[r2SCAN+U, Reuss's bound at 300 K] Mg2 O12 Pd3 Ti2 (P-1): Reuss bound on the bulk modulus at T = 300 K calculated with r²SCAN+U = 94.1 GPa